- Mg4AlSn in No. 123: LDA electronic density of states near the Fermi level (within about 0.2 eV) 0.340 states/eV per atom
- CaPd2SiAs in No. 107: r2SCAN electronic density of states near the Fermi level (within about 0.2 eV) 0.451 states/eV per atom, direction-averaged Drude plasma frequency 4.419 eV, unscreened plasma energy in the basal plane 3.771 eV, unscreened plasma frequency along c 5.491 eV, orientationally averaged ρλ figure of merit 14.53 10⁻¹⁶ Ω m², product of resistivity and electron mean free path in the ab plane 18.69 10⁻¹⁶ Ω m²
- YPdGa6 in No. 123: PBEsol+U+SOC (remark: doubtful) electronic density of states near the Fermi level (within about 0.2 eV) 0.270 states/eV per atom
- ordered Ta0.5Nb0.5WP2 in No. 187: HSE06 electronic density of states near the Fermi level (within about 0.2 eV) 0.387 states/eV per atom
- Pd2PtAu in P4/mmm: HSE06 electronic density of states near the Fermi level (within about 0.2 eV) 0.967 states/eV per atom, Fermi velocity averaged over the Fermi surface 3.792 10⁵ m/s
- CuAuIn in No. 74: HSE06 electronic density of states near the Fermi level (within about 0.2 eV) 0.246 states/eV per atom
- Li3Zn in No. 123: r2SCAN electronic density of states near the Fermi level (within about 0.2 eV) 0.403 states/eV per atom, direction-averaged Drude plasma frequency 6.993 eV, unscreened plasma energy in the basal plane 7.308 eV, unscreened plasma frequency along c 6.318 eV, orientationally averaged ρλ figure of merit 9.651 10⁻¹⁶ Ω m², product of resistivity and electron mean free path in the ab plane 9.031 10⁻¹⁶ Ω m²
- FrRhF6 in No. 148: PBEsol electronic density of states near the Fermi level (within about 0.2 eV) 0.955 states/eV per atom, spin polarization near EF -100 %, GH 4.60 GPa, Hill-averaged Young's modulus 11.78 GPa, second-order elastic constant C11 16.58 GPa, second-order elastic constant C12 4.10 GPa
- Sc2HfCu in No. 123, ε_[001] = -1%, uniaxial: HSE12s+SOC electronic density of states near the Fermi level (within about 0.2 eV) 0.892 states/eV per atom, Fermi velocity averaged over the Fermi surface 2.722 10⁵ m/s, elastic strain energy 0.612 meV/atom, uniaxial stress (tension positive) -1.070 GPa
- TaRu5Si4 in No. 123, -0.75% (110) biaxial strain: GAM electronic density of states near the Fermi level (within about 0.2 eV) 0.353 states/eV per atom, mean in-plane stress σ∥ (positive = tensile) -3.841 GPa
- Ta2NbMoP4 in No. 25: PBEsol electronic density of states near the Fermi level (within about 0.2 eV) 0.357 states/eV per atom, GH 134.7 GPa, Hill-averaged Young's modulus 334.4 GPa, VRH Poisson's ratio 0.242, longitudinal acoustic velocity (polycrystalline average) 6.540 km s⁻¹, shear sound speed (polycrystalline) 3.817 km s⁻¹
- ordered AuGaSe1.5Te0.5 in No. 160: MN15-L electronic density of states near the Fermi level (within about 0.2 eV) 0.329 states/eV per atom
- MoGeO2 in C2/m, -1% biaxial strain in the (010) plane: MGGAC (remark: doubtful) electronic density of states near the Fermi level (within about 0.2 eV) 0.333 states/eV per atom
- ZrIn2Ga in No. 139: PBEsol+SOC electronic density of states near the Fermi level (within about 0.2 eV) 0.311 states/eV per atom, Fermi velocity averaged over the Fermi surface 6.984 10⁵ m/s
- Lu4O in No. 221: HSE06 (remark: doubtful) electronic density of states near the Fermi level (within about 0.2 eV) 1.033 states/eV per atom
- Mo2Ru in No. 139, fixed Ta2Ru cell: rMS-RPBEl electronic density of states near the Fermi level (within about 0.2 eV) 1.240 states/eV per atom, Fermi velocity averaged over the Fermi surface 4.013 10⁵ m/s